Computed values

Calculations on the reaction O-[C3H9Si]* + MoCl5 → O-MoCl4* + [C3H9Si]Cl at a full inhibitor layer of (dimethylamino)trimethylsilane (bound by SiMe3(NMe2) + H* → SiC3H9* + C2H7N; 3.1 per nm²), less one molecule per cell, on hydroxylated monoclinic HfO2(-111) slab with a terminal OH density of 2.3 nm⁻² and a bridging OH density of 2.3 nm⁻² (1.31 nm² periodic slab model) with optB88-vdW//r2SCAN+rVV10 (remark: not checked against measurements; other bonds change too; the reference layer relaxed to a lower form) yield an apparent activation energy relative to the separated reactants of -0.46 eV, an Ea from the adsorbed state of 0.75 eV, a reaction energy with the products still adsorbed, referenced to the separated reactants of -2.21 eV and a reaction energy from the separated reactants to the separated products of -1.76 eV.
With rev-vdW-DF2//r2SCAN+rVV10, we obtain for the reaction [C6H5N]H* + HfCl4 → [C6H5N]HfCl3* + HCl at a full inhibitor layer of aniline (bound by aniline → C6H6N* + ½ H2; 2.7 per nm²), less one molecule per cell, on clean tungsten (110) surface (1.48 nm² periodic slab model) (remark: not checked against measurements; from a constrained structure, not a true saddle) an apparent activation energy relative to the separated reactants of -1.19 eV and an Ea from the adsorbed state of 1.12 eV.
With r2SCAN+rVV10, we obtain for the reaction [C2H3O2]* + HfCl4 → Cl* + [C2H3O2]HfCl3* at a full inhibitor layer of acetic acid (bound by AcOH + OH* → C2H3O2* + H2O; 4.5 per nm²), less one molecule per cell, on hydroxylated m-ZrO2(-111) surface (4.5 bridging OH/nm²) (1.33 nm² periodic slab model) (remark: not checked against measurements; a higher saddle may lie on the way; an unconfirmed saddle) an apparent activation energy relative to the separated reactants of -2.06 eV and an Ea from the adsorbed state of 0.24 eV.
Calculations on the reaction Cu(hfac)2 → C10HCuF12O4* + H* (by C-H scission; Cu(hfac)2 = bis(hexafluoroacetylacetonato)copper) at a full inhibitor layer of (dimethylamino)trimethylsilane (bound by SiMe3(NMe2) → SiC5H14N* + ½ H2; 1.9 per nm²) on bare Ru(0001) (1.57 nm² cell) with optB88-vdW//r2SCAN+rVV10 (remark: not checked against measurements; an unconfirmed saddle; the inhibitors move aside, over an unknown barrier) yield an apparent activation energy relative to the separated reactants of -0.54 eV and an ETS(inhibited) − ETS(uninhibited), each at its best site of 2.55 eV.
With optB88-vdW//r2SCAN+rVV10, we obtain for the reaction Rh(acac)3 → Rh(acac)2* + acac* (Rh(acac)3 = tris(acetylacetonato)rhodium) on clean TiN(100) surface (1.78 nm² periodic slab model) (remark: r2SCAN+rVV10 missed its lab check on barriers; a higher saddle may lie on the way) an apparent activation energy relative to the separated reactants of -3.56 eV.
Calculations on the reaction Ru(PhEt)(Et-chd) → Ru(Et-chd)* + PhEt* (Ru(PhEt)(Et-chd) = (1-ethyl-1,4-cyclohexadiene)(ethylbenzene)ruthenium) at a full inhibitor layer of aniline (bound by aniline → C6H6N* + ½ H2; 5.4 per nm²) on clean copper (111) surface (1.48 nm² periodic slab model) with optB88-vdW//r2SCAN+rVV10 (remark: not checked against measurements; a higher saddle may lie on the way; a surface atom is drawn up, over an unknown barrier; from a constrained structure, not a true saddle) yield an apparent activation energy relative to the separated reactants of 1.70 eV, an Ea from the adsorbed state of 2.62 eV and an ETS(inhibited) − ETS(uninhibited), each at its best site of 2.03 eV.
Calculations on the reaction O-H* + Ru(tmm)(CO)3 → O-Ru(CO)3(tmm·H)* (Ru(tmm)(CO)3 = tricarbonyl(trimethylenemethane)ruthenium) at a full inhibitor layer of 1,3-diisopropylimidazol-2-ylidene (bound by IiPr + H* → C9H17N2*; 0.7 per nm²) on a-SiO2 with an OH site density of 4.1 sites/nm² (1.45 nm² periodic slab model) with r2SCAN+rVV10 (remark: not checked against measurements; one patch of a glass that a learned potential made; the slab has a lower form) yield an apparent activation energy relative to the separated reactants of 0.38 eV, an Ea from the adsorbed state of 1.06 eV, an ETS(inhibited) − ETS(uninhibited), each at its best site of 0.22 eV and a reaction energy with the products still adsorbed, referenced to the separated reactants of -0.82 eV.
Calculations on the reaction C5H7O2* + H2O → Hacac + OH* at a full inhibitor layer of acetylacetone (enol) (bound by Hacac → C5H7O2* + H*; 2.6 per nm²) on clean (001) surface of C54-type TiSi2 (1.57 nm² periodic slab model) with r2SCAN+rVV10 (remark: this method missed its lab check on layers' densities and losses; the slab has a lower form) yield an apparent activation energy relative to the separated reactants of 0.04 eV and a reaction energy from the separated reactants to the separated products of 1.33 eV.
Calculations on the reaction O-H* + MoO2Cl2 → O-MoO2Cl* + HCl at a full inhibitor layer of bis(dimethylamino)dimethylsilane (bound by SiMe2(NMe2)2 + H* → SiC4H12N* + C2H7N; 2.0 per nm²) on amorphous MoO3 with 4.1 OH per nm² (a model of molybdenum's native oxide) (1.46 nm² cell) with optB88-vdW//r2SCAN+rVV10 (remark: not checked against measurements; from a constrained structure, not a true saddle; one patch of a glass that a learned potential made) yield an apparent activation energy relative to the separated reactants of -0.07 eV, an Ea from the adsorbed state of 0.68 eV and an ETS(inhibited) − ETS(uninhibited), each at its best site of -0.07 eV.
Calculations on the reaction [C4H9O3P]H* + Hf(NMe2)4 → [C4H9O3P]Hf(NMe2)3* + HNMe2 (Hf(NMe2)4 = tetrakis(dimethylamido)hafnium) at a full inhibitor layer of butylphosphonic acid (bound by BuPO3H2 → PC4H10O3* + ½ H2; 5.4 per nm²), less one molecule per cell, on clean cobalt (0001) surface (1.47 nm² periodic slab model) with optB88-vdW//r2SCAN+rVV10 (remark: not checked against measurements; an unconfirmed saddle) yield an apparent activation energy relative to the separated reactants of 0.94 eV and an Ea from the adsorbed state of 1.90 eV.
With HSE06-D3(BJ)//r2SCAN+rVV10, we obtain for the reaction O-H* + Hf(NMe2)4 → O-Hf(NMe2)3* + HNMe2 (Hf(NMe2)4 = tetrakis(dimethylamido)hafnium) at a full inhibitor layer of (dimethylamino)trimethylsilane (bound by SiMe3(NMe2) + H* → SiC3H9* + C2H7N; 3.3 per nm²), less one molecule per cell, on Si0.5Ge0.5(100), with OH on each dimer's Si and H on its Ge, on alternate sides of the row (1.22 nm² cell) (remark: not checked against measurements; from a constrained structure, not a true saddle; one random arrangement of the alloy) an apparent activation energy relative to the separated reactants of -0.65 eV and an Ea from the adsorbed state of 0.20 eV.
With r2SCAN+rVV10, we obtain for the reaction [C5H7O2]* + MoO2Br2 → Br* + [C5H7O2]MoO2Br* at a full inhibitor layer of acetylacetone (enol) (bound by Hacac → C5H7O2* + ½ H2; 3.3 per nm²) on clean molybdenum (110) surface (1.54 nm² periodic slab model) (remark: not checked against measurements; from a constrained structure, not a true saddle; the true top may be higher) an apparent activation energy relative to the separated reactants of 0.45 eV.
Calculations on the reaction O-H* + Hf(NMe2)4 → O-Hf(NMe2)3* + HNMe2 (Hf(NMe2)4 = tetrakis(dimethylamido)hafnium) at a full inhibitor layer of ethanol (bound by EtOH + OH* → C2H5O* + H2O; 5.7 per nm²), less one molecule per cell, on wurtzite CoO(0001) with 5.7 bridging OH per nm² (a model of native cobalt oxide) (1.40 nm² periodic slab model) with optB88-vdW//r2SCAN+rVV10 (remark: not checked against measurements; this method nearly closes the oxide's gap) yield an apparent activation energy relative to the separated reactants of 0.81 eV, an Ea from the adsorbed state of 1.67 eV, a reaction energy with the products still adsorbed, referenced to the separated reactants of -0.18 eV and a reaction energy from the separated reactants to the separated products of -0.14 eV.
With rev-vdW-DF2//r2SCAN+rVV10, we obtain for the reaction Hf(NMe2)4 → C8H23HfN4* + H* (by C-H scission; Hf(NMe2)4 = tetrakis(dimethylamido)hafnium) at a full inhibitor layer of (dimethylamino)trimethylsilane (bound by SiMe3(NMe2) → SiC5H14N* + ½ H2; 2.0 per nm²), less one molecule per cell, on clean rhodium (111) surface (0.99 nm² periodic slab model) (remark: not checked against measurements; its electronic state is in doubt; r2SCAN+rVV10's magnetism here may be an artefact) an apparent activation energy relative to the separated reactants of -0.58 eV, an Ea from the adsorbed state of 0.43 eV, an ETS(inhibited) − ETS(uninhibited), each at its best site of 2.27 eV and a reaction energy with the products still adsorbed, referenced to the separated reactants of -1.25 eV.
Calculations on the reaction Ru(tmm)(CO)3 → Ru(tmm)(CO)2* + CO (Ru(tmm)(CO)3 = tricarbonyl(trimethylenemethane)ruthenium) at a full inhibitor layer of (dimethylamino)trimethylsilane (bound by SiMe3(NMe2) → SiC4H12N* + CH3*; 0.9 per nm²) on bare noncrystalline Al2O3 (1.11 nm² periodic slab model) with rev-vdW-DF2//r2SCAN+rVV10 (remark: not checked against measurements; an unconfirmed saddle; one patch of a glass that a learned potential made) yield an apparent activation energy relative to the separated reactants of 0.83 eV, an Ea from the adsorbed state of 1.62 eV and an ETS(inhibited) − ETS(uninhibited), each at its best site of 0.63 eV.
Calculations on the reaction [C4H9S]* + MoO2Cl2 → Cl* + [C4H9S]MoO2Cl at a full inhibitor layer of butanethiol (bound by BuSH + NH2* → C4H9S* + NH3; 3.4 per nm²) on Si(100)-2×1 fully covered by H–Si–Si–NH2 dimers with the same orientation along the row (1.18 nm² periodic slab model) with r2SCAN+rVV10 (remark: not checked against measurements; an unconfirmed saddle) yield an apparent activation energy relative to the separated reactants of 0.84 eV and an Ea from the adsorbed state of 1.25 eV.
With rev-vdW-DF2//r2SCAN+rVV10, we obtain for the reaction Ru(chd)(CO)2* + H2 → Ru(chd)(CO)(H2)* + CO (with further changes of bonds) on AlN(0001), with NH2 on three in four of the top Al atoms and NH3 on the rest, carrying the product of Ru(chd)(CO)3 → Ru(chd)(CO)2* + CO (1.00 nm² periodic slab model) (remark: not checked against measurements; a higher saddle may lie on the way; the ligand could probably leave far faster unaided; the polar slab has an unscreened field; the reference surface relaxed to a lower form; the saddle may be that of another motion; the surface rearranged as it relaxed) an apparent activation energy relative to the separated reactants of 2.20 eV.
With optB88-vdW//r2SCAN+rVV10, we obtain for the reaction Ru(EtCp)2 → C14H17Ru* + H* (by C-H scission, on the surface's metal atoms; Ru(EtCp)2 = bis(ethylcyclopentadienyl)ruthenium) at a full inhibitor layer of aniline (bound by aniline + OH* → C6H6N* + H2O; 3.8 per nm²), less one molecule per cell, on disordered RuO2 adlayer on Ru(0001) with surface OH coverage of 3.8 per nm² (model of native RuOx on Ru) (1.57 nm² periodic slab model) (remark: not checked against measurements; its electronic state is in doubt; one patch of a glass that a learned potential made; other bonds change too; the inhibitors move aside, over an unknown barrier) an apparent activation energy relative to the separated reactants of -0.35 eV, an Ea from the adsorbed state of 1.20 eV, an ETS(inhibited) − ETS(uninhibited), each at its best site of 0.17 eV and a reaction energy with the products still adsorbed, referenced to the separated reactants of -0.92 eV.
Calculations on the reaction Hf(NMe2)4 → C8H23HfN4* + H* (by C-H scission; Hf(NMe2)4 = tetrakis(dimethylamido)hafnium) at a full inhibitor layer of aniline (bound by aniline → aniline*; 1.3 per nm²) on clean iridium (111) surface (1.59 nm² periodic slab model) with optB88-vdW//r2SCAN+rVV10 (remark: not checked against measurements; an unconfirmed saddle) yield an apparent activation energy relative to the separated reactants of -0.52 eV, an Ea from the adsorbed state of 0.84 eV and an ETS(inhibited) − ETS(uninhibited), each at its best site of 1.97 eV.
Calculations on the reaction O-[C3H9Si]* + HfCl4 → O-HfCl3* + [C3H9Si]Cl at a full inhibitor layer of (dimethylamino)trimethylsilane (bound by SiMe3(NMe2) + H* → SiC3H9* + C2H7N; 2.8 per nm²) on hydroxylated (0001) face of hexagonal wurtzite ZnO with OH in bridging positions at 5.6 groups per nm² (1.44 nm² periodic slab model) with r2SCAN+rVV10 (remark: not checked against measurements; the polar slab has an unscreened field; the top may be a constrained point on the way into the layer) yield an apparent activation energy relative to the separated reactants of 0.09 eV.